| compound | space group | theory | remark | ΔH_mix relative to CuNb2Sb3 (P-4m2) and CuTa2Sb3 (P-4m2) [meV per atom] |
|---|---|---|---|---|
| Cu2Ta3NbSb6 | #42 | optB86b-vdW | doubtful: it includes the strain energy of another functional's geometry | -0.864 |